DFT results

| compound | space group | functional | colour CIELAB (L*) | colour CIELAB (a*) | colour CIELAB (b*) | colour CIELAB (C*) |
|---|---|---|---|---|---|---|
| In5P3Te3 | #25 | r²SCAN+rVV10 | 66 | -2 | -2 | 3 |
| Fe2Rh | #65 | r²SCAN | 80 | -1 | 0.00 | 1 |
| LaYRhPd | F-43m | r²SCAN | 76 | 2 | 5 | 5 |
| LaRh3Cu2 | P6/mmm | r²SCAN | 84 | 0.00 | 6 | 6 |
| Zr2Fe2Ir2GaAl | #115 | r²SCAN | 70 | 0.00 | -3 | 3 |
| ScMn3Si2 | #191 | r²SCAN | 77 | -1 | 3 | 3 |
| Ca2RhAu3Ga4 | #115 | r²SCAN | 85 | -1 | 10 | 10 |
| V4CoIr5 | P4/mmm | r²SCAN | 82 | 0.00 | -2 | 2 |
| Co2WGa | P4/mmm | r²SCAN | 76 | 2 | 0.00 | 2 |
| Cu3SnS4 | P-43m | r²SCAN | 51 | 0.00 | -2 | 2 |
| Zr10AlSnSb4 | #97 | r²SCAN | 73 | 2 | 4 | 5 |
| La2Zn4InAl3 | #115 | r²SCAN | 80 | 2 | -1 | 2 |
| Mn2CoInC | #123 | r²SCAN | 69 | 5 | -1 | 5 |
| Nb3N | #62 | r²SCAN | 80 | 0.00 | 1 | 1 |
| TaWC | #156 | r²SCAN | 77 | 1 | 4 | 4 |
| TaRhPd | Cmcm | r²SCAN | 78 | 1 | -1 | 1 |